First-principles data

formula & symmetry & system & method & remark & result \\
\hline
molybdenum hemicarbide & Pbcn & one added atom of niobium, having taken the site of one Mo, which it pushed off & r2SCAN & - & Nb Bader charge 1.35 e; atomic magnetic moment of niobium 0 μ_B; trace of the relaxation volume tensor 18.6 Å³; minimum Nb-C distance 2.12 Å \\
interstitial Nb in amorphous Ti$_{38}$B$_{25}$N$_{37}$ & - & relaxed from the largest voids, mean over sites & r2SCAN & a learned potential made the glass & Bader partial charge of niobium at rest, not at the saddle point 1.43 e; atomic volume of Nb at its relaxed site from Bader analysis 13.0 Å³; on-site magnetic moment of niobium in its relaxed configuration 0 μ_B; nearest-neighbor distance of Nb in the relaxed structure 2.09 Å \\